When the Ge_{B} defect in hexagonal Mg₃BN₃ (1 of 8 replaced) is calculated with r2SCAN, the total magnetic moment per cell is 1 μB and the maximum local spin moment is 0.192 μB.
We ran GAM on the (11-20) YNi₄ZnSn₂ surface (R-3m) (10.5 Å slab) and found that its density of states within about 0.2 eV of the Fermi energy is 0.620 states/eV per atom.
We ran vdW-DF-cx on SrTcO₃ (Imma) and found that its density of states within about 0.4 eV of the Fermi energy is 0.658 states/eV per atom.
We ran HSE06 on the (11-20) Hf₂ZrSiC₄ surface (P3m1) (5.2 Å slab) and found that its mean NN distance is 2.003 Å, its film thickness (nucleus to nucleus) is 3.626 Å and its shortest interatomic distance is 1.787 Å.
We ran HSE06 on Ga6P2AsSb3 (P1) and found that its theoretical widest DOS gap near the Fermi level E_F is 0.680 eV and its theoretical energy gap between occupied and unoccupied states is 0.680 eV.
When the (100) ThRuSi₃ surface (I4mm) (4.2 Å slab) is calculated with MS1, the density of states within about 0.2 eV of the Fermi energy is 0.580 states/eV per atom.
When the (001) SiGe surface (Pmma) (film thickness: 16.6 Å, termination: H) is calculated with r2SCAN, the VBM depth below vacuum is 4.68 eV.
We ran PBEsol+DMFT on the neutral Ta_{Co} defect in Ta₄CoP (I422) (24-atom supercell) and found that its highest long-lived on-site d-electron moment in the paramagnetic (PM) phase is 0.186 μB and its largest instantaneous d-shell moment m_inst is 1.453 μB.
When the neutral La_{Pd} defect (site 2 of 3) in La₂Pd₄Zn₃In (P-4m2) (30-atom supercell) is calculated with r2SCAN+SOC, the density of states within about 0.4 eV of the Fermi energy is 0.617 states/eV per atom.
When the (110) surface of Ir4CuAl5 (P4/mmm) (4.2 Å film) is calculated with r2SCAN, the vacuum work function is 4.99 eV.
When Bi substituting for As in CdAs2 (I4122) (25% Bi) is calculated with HSE06, the lattice constant c is 4.830 Å, the average bond length at the dopant site (4 nearest neighbors) is 2.873 Å and the relative change in volume per atom is 7.372 %.
We ran MS-B86bl on the Ag_{Mg} defect in MgAlB₄ (P6/mmm) (1 of 4 replaced) and found that its ΔE_sub is 1.75 eV.
We ran HSE06 on the Ge_{As} defect in Ni₅SiAs (P4/mmm) (1 of 4 replaced) (remark: doubtful: it includes the strain energy of another functional's geometry) and found that its ΔE_sub is 0.06 eV.
We ran r2SCAN on the neutral Ga_{Pt} defect (next to 4 Hf and 8 Pt) in HfPt₆Ga (P4/mmm) (32-atom supercell) and found that its density of states within about 0.4 eV of the Fermi energy is 0.299 states/eV per atom.
We ran PBEsol on Sr₂NH (P-3m1) and found that its theoretical energy gap is 1.74 eV.
When the (0001) NpBr₃ surface (P6₃/m) (6.5 Å slab) is calculated with PBEsol, the mean NN distance is 2.879 Å, the film thickness (nucleus to nucleus) is 4.749 Å and the shortest interatomic distance is 2.836 Å.
When YB₆ (Pm-3m) is calculated with r2SCAN, the density of states within about 0.4 eV of the Fermi energy is 0.117 states/eV per atom.
We ran LDA on the (10-10) NiZn₂Al₆ surface (P-62m) (17.9 Å slab) and found that its vacuum work function is 4.61 eV.
When the Cd_{Ga} defect in AgCu₂GaS₄ (Pmn2₁) (1 of 4 replaced) is calculated with r2SCAN+SOC, the density of states within about 0.4 eV of the Fermi energy is 0.666 states/eV per atom.
We ran rev-vdW-DF2 on a (100)-oriented film of LaPdSb₂ (ca. 9 Å thick, outermost antimony exchanged for arsenic) and found that its theoretical energy gap is 0.00 eV.
We ran PBEsol on a neutral Ne interstitial in BaNi3Zn2 (P6/mmm) (36-atom cell, from the pure elements) and found that its formation energy E_f is 2.13 eV.
We ran LDA on the (001) surface of HfB12 (Fm-3m) (7.3 Å film) and found that its vacuum work function is 5.57 eV.
We ran r2SCAN on a neutral Si vacancy in Nb2PtSi2 (P4/mbm) (30-atom cell) and found that its average displacement of first-nearest-neighbor atoms away from the defect site is -0.071 Å and its greatest distance moved by any host atom is 0.152 Å.
We ran LDA on Hg substituting for Al (next to 4 As) in Ga2Al4N3As3 (P3m1) (1 in 12) and found that its density of states within about 0.4 eV of the Fermi energy is 0.139 states/eV per atom.
When an atomically thin sheet of InSiS₃ (P-31m) (3 layers thick) is calculated with HSE12s, the theoretical lowest direct bandgap is 2.876 eV.
We ran r2SCAN on TiNb₂N₃ (P-6m2) and found that its formation enthalpy is -1.42 eV per atom.
When SrY₂Ni₄Ga₂ (C2/m) is calculated with LDA, the theoretical energy gap is 0.00 eV.
When the Ni_{Fe} defect in FeZn₆ (Fm-3m) (1 of 4 replaced) is calculated with PBEsol, the ΔE_sub is 0.07 eV.
When the (11-20) surface of MgZnGa (P-6m2) (13.0 Å film) is calculated with PBEsol+D3(BJ) (remark: doubtful: it includes the strain energy of another functional's geometry), the specific surface energy is 1.39 J m-2.
We ran MS0 on the (11-20) PbCdSnS₃ surface (P3m1) (4.0 Å slab) (remark: doubtful: it includes the strain energy of another functional's geometry) and found that its specific surface energy is 0.12 J m-2.
We ran vdW-DF-C09 on the (10-10) Au₂Cu surface (P-62m) (19.5 Å slab) and found that its density of states within about 0.2 eV of the Fermi energy is 0.288 states/eV per atom.
When a neutral Mg-on-Se antisite (site 2 of 4) in Mg3Cd3Se4Te2 (P3m1) (48-atom cell) is calculated with r2SCAN (remark: doubtful), the greatest distance moved by any host atom is 1.210 Å.